| Formula | Case | Theory | Remark | Secant permittivity along the film normal between ±1 MV/cm | Induced OOP polarization at a bias field of 1 MV/cm [μC/cm²] | Stored energy density U (E = 1 MV/cm, out of plane) [J/cm³] |
|---|---|---|---|---|---|---|
| perovskite BaZrO3 | (001) film at +3% biaxial strain, space group Ima2, pseudocubic axes a ≤ b, single domain at 0 K and fixed strain | r2SCAN+rVV10 with PBEsol's Born charges and ε∞ | not checked against measurements; functionals disagree on how polar it is; the cell is polar, so this may be a frozen ferroelectric's response; its symmetry isn't settled | 37.1 | 3.20 | 1.59 |